Q: What does r2SCAN meta-GGA give for orthorhombic ordered Hg0.5Zn0.5S (Pmn2_1, orthorhombic)?
A: The hole mass (along a) is 0.24 m_e, the hole mass (along c) is 1.9 m_e and the hole mass (along b) is 1.9 m_e.

Q: What does r2SCAN meta-GGA give for tetragonal intermetallic Ti2Zn3 (I4/mmm, tetragonal)?
A: The colour CIELAB (L*) is 76, the colour CIELAB (a*) is 2, the colour CIELAB (b*) is 2 and the colour CIELAB (C*) is 3.

Task: estimate the r2SCAN shifted to the HSE06 gap result for cubic titanium iron ruthenium germanide TiFeRuGe (F-43m, cubic).
Answer: refractive index at long wavelengths 4.56, electronic permittivity 20.8, refractive index at 589 nm 5.41, onset of direct absorption at 1 per μm 1.49 eV, calculated onset above band gap 0.16 eV and onset of direct absorption at 10 per μm 1.95 eV

Q: What does r2SCAN meta-GGA give for monoclinic strontium bismuth ruthenium oxide Sr2BiRuO6 (P2_1/c, monoclinic)?
A: The nearest neighbours (Ru–O) is 1.97 Å, the nearest neighbours (Bi–O) is 2.31 Å and the nearest neighbours (Sr–O) is 2.50 Å.

Q: What does r2SCAN+U give for monoclinic strontium indium plutonium oxide Sr2InPuO6 (P2_1/c, monoclinic)?
A: The site moments (Pu) is 2.77 μB.

Q: What does r2SCAN shifted to the HSE06 gap give for monoclinic AgHfSi2O7 (C2, monoclinic)?
A: The refractive index at 589 nm (at 37° from c) is 2.10, the refractive index at 589 nm (along b) is 2.82 and the refractive index at 589 nm (at 50° from a) is 2.88.

Task: estimate the r2SCAN meta-GGA result for monoclinic intermetallic La3Ni2Ag4 (C2/m, monoclinic).
Answer: states at the Fermi level 0.64 per eV per atom

Task: estimate the r2SCAN+rVV10 result for orthorhombic CsTbSiS4 (P2_12_12_1, orthorhombic).
Answer: hole mass (along b) 0.94 m_e and hole mass (along a) 3.1 m_e